First-principles data

When CH* dissociation to C* and H* on the Al/Ni termination of NiAl(110) is calculated with optB88-vdW//rev-vdW-DF2 (remark: the same calculation in rev-vdW-DF2 missed its lab check), the E$_{TS}$ − E$_{IS}$, with the adsorbed reactant as initial state is 1.20 eV. When the reaction cyclo[CCCHCHCHCH]* → cyclo[CCCCHCHCH]* + H* on Ir(211) is calculated with optB88-vdW//rev-vdW-DF2 (remark: the same calculation in rev-vdW-DF2 missed its lab check), the E$_{TS}$ − E$_{IS}$, with the adsorbed reactant as initial state is 1.09 eV. We ran RPBE//rev-vdW-DF2 on the reaction Al(CH3CH(CH3)O)(N(CH3)2)2* → Al(N(CH3)2)2* + CH3CH(CH3)O* on Al-terminated Al3Ti(110) and found that its E$_{TS}$ − E$_{IS}$, with the adsorbed reactant as initial state is 0.59 eV and its E$_a$,app (from the gas-phase reactant) is -0.50 eV. When the dissociation of adsorbed (CH$_3$)$_3$CNH$_2$ into adsorbed CH$_3$C(CH$_2$)(CH$_3$)NH$_2$ and H on Rh(111) is calculated with optB88-vdW//rev-vdW-DF2 (remark: the same calculation in rev-vdW-DF2 missed its lab check), the E$_{TS}$ − E$_{IS}$, with the adsorbed reactant as initial state is 0.75 eV and the E$_a$,app (from the gas-phase reactant) is -0.75 eV. When the reaction Mo(C2H5)F2* → MoF2* + C2H5* on Mo(110) is calculated with optB88-vdW//rev-vdW-DF2 (remark: the same calculation in rev-vdW-DF2 missed its lab check), the E$_{TS}$ − E$_{IS}$, with the adsorbed reactant as initial state is 0.36 eV. We ran r2SCAN+rVV10//rev-vdW-DF2 on the dissociation of CCHCHCCHC* into CHCCHCHC* and C* on Si-terminated C49 TiSi$_2$(021) (lattice parameters a < c < b) (remark: the same calculation in rev-vdW-DF2 missed its lab check) and found that its E$_{TS}$ − E$_{IS}$, with the adsorbed reactant as initial state is 1.66 eV. When BC* dissociation into B* and C* on the Al-terminated RuAl(100) surface is calculated with rev-vdW-DF2 (remark: this method missed its lab check), the E$_{TS}$ − E$_{IS}$, with the adsorbed reactant as initial state is 2.07 eV. We ran RPBE//rev-vdW-DF2 on the dissociation of adsorbed RuOF into adsorbed RuO and F on B-precovered Ru(0001) (23.6 B atoms per nm²) (periodic surface cell of 1.02 square nanometres) (remark: a pose with a barely broken bond is lower; an adsorbed state may be short-lived; the layer has a lower arrangement that the search missed; the surface itself rearranges; the search may have missed a lower arrangement of the layer; only an estimate, as no saddle converged) and found that its E$_{TS}$ − E$_{IS}$, with the adsorbed reactant as initial state is 0.06 eV.